Computed values

[DFT-r2SCAN] Sr3RuO6 (P21/c): states at the Fermi level = 0.36 per eV per atom
[DFT-r2SCAN] Mg2Pt3Al2 (R-3m): states at the Fermi level = 0.20 per eV per atom
[DFT-r2SCAN] monoclinic Sc3Zn7Ga4 (C2/m, #12): states at the Fermi level = 0.30 per eV per atom
[DFT-r2SCAN] hexagonal Sc6MnSn2 (P-62m, #189): states at the Fermi level = 0.69 per eV per atom
[DFT-r2SCAN] VMnNi2 (P4/mmm): states at the Fermi level = 0.38 per eV per atom
[DFT-r2SCAN] orthorhombic Sc6Cu2Ag (Immm, #71): states at the Fermi level = 1.00 per eV per atom
[DFT-r2SCAN] hexagonal Hf6GaAs2 (P-62m, #189): states at the Fermi level = 0.23 per eV per atom
[DFT-r2SCAN] monoclinic FeTe2 (C2/m, #12): states at the Fermi level = 0.49 per eV per atom
[DFT-r2SCAN] CrRh3Pt12 (P4/mmm): states at the Fermi level = 1.33 per eV per atom
[DFT-r2SCAN] orthorhombic Sc5Nb (Cmmm, #65): states at the Fermi level = 1.09 per eV per atom
[DFT-r2SCAN] hexagonal Hf4ZnC2Sb (P-6m2, #187): states at the Fermi level = 0.46 per eV per atom
[DFT-r2SCAN] monoclinic CoRh2Ga8 (C2/m, #12): states at the Fermi level = 0.35 per eV per atom
[r2SCAN+rVV10] monoclinic La4IrTe2Se (P2/m, #10): states at the Fermi level = 0.73 per eV per atom
[DFT-r2SCAN] Ag2Au7Zn2 (P-1): states at the Fermi level = 0.26 per eV per atom
[DFT-r2SCAN] trigonal Sr3Ni2Cu2As4 (P-3m1, #164): states at the Fermi level = 0.37 per eV per atom
[r2SCAN+rVV10] orthorhombic NbNiTe5 (Cmcm, #63): states at the Fermi level = 0.27 per eV per atom